First-principles data

[DFT-r2SCAN] amorphous InGaZnO4 of low density (4.75 g/cm³), O atom (bonded to 1 In and 2 Ga; 2.64 Å from the defect) at interstitial H (charge -1; as H on metal; nearest metals Ga at 1.5 Å, In at 3.0 Å, Ga at 3.2 Å, Ga at 3.4 Å and Ga at 3.5 Å) (remark: such values missed their lab check; a learned potential made the glass; usually not the lowest form at this charge): oxygen-17 quadrupolar coupling C_Q = 5.38 MHz, η_Q = 0.28
[HSE06 on r2SCAN geometries] amorphous InGaZnO_x (In/Ga/Zn molar ratio 3/1/2), O atom (bonded to 3 In and 1 Zn at 2.04 to 2.41 Å), defect-free, quenched sample 4 (remark: such values missed their lab check; a learned potential made the glass): oxygen-17 quadrupolar coupling C_Q = 3.40 MHz